First-principles data

| compound | system | theory | kinetic energy of the O along the normal (at 4.61 fs) [eV] | kinetic energy of the O along the normal (at 9.96 fs) [eV] | kinetic energy of the O along the normal (at 15.84 fs) [eV] | kinetic energy of the O along the normal (at 26.27 fs) [eV] | kinetic energy of the O along the normal (at 39.77 fs) [eV] | kinetic energy of the O along the normal (at 56.27 fs) [eV] |
|---|---|---|---|---|---|---|---|---|
| α-cristobalite SiO2(101) with 4.9 Si-CH3 per nm² | recoil ejection of O from the surface, single trajectory, O bonded to 2 Si atoms of the slab and 2.45 Å lower than the highest atom, given 11.92 eV of kinetic energy along the outward normal, 1.63 nm² supercell, T = 0 K | r2SCAN molecular dynamics | 10.04 | 6.24 | 3.27 | 1.54 | 0.88 | 0.53 |